DFT results

| crystal | space group | case | functional | Bader charge of Ga (mean over 2 atoms 2.3 Å from the defect's centre) [e] | Bader charge of Ga (mean over 2 atoms 2.4 Å from the defect's centre) [e] | Bader charge of N (mean over 12 atoms 3.2 Å from the defect's centre) [e] |
|---|---|---|---|---|---|---|
| wurtzite GaN | P63mc | vacancy of N, charge +3 | r²SCAN | 1.49 | 1.50 | -1.58 |